DFT results

## LiBe2BO4 (space group Pc)
r²SCAN results
shear modulus G: 135 GPa
Young modulus: 330 GPa

## Lu2Ni2O7 (space group Fd-3m)
r2SCAN+U results
shear modulus G: 125 GPa
Young modulus: 316 GPa